First-principles data

Q: What does PBEsol ΔSCF on r2SCAN+rVV10 geometries give for a surface Zr atom (bonded to 3 O and 4 F; 2.3 Å below the surface's top heavy atom; one of 3 alike) of fluorinated (1̄11) surface of monoclinic ZrO₂ with 18.0 F atoms per nm² (remark: its lab check passed, but had no case like this; the surface is metastable, as it has a lower form; its calibration, in a metal, may not carry over; less sure for a transition metal in a compound)?
A: The core-level Zr 3d5/2 binding energy (from the vacuum level, calibrated to one measured line) is 189.34 eV.